Calculated properties

Crystal; Space group; Functional; Interband ε2 (0.5 eV); Interband ε2 (0.75 eV); Interband ε2 (1 eV); Interband ε2 (1.25 eV); Interband ε2 (1.5 eV); Interband ε2 (2 eV)
Ti3Cr8Al; R3m; DFT (r2SCAN); 81; 59; 48; 49; 46; 41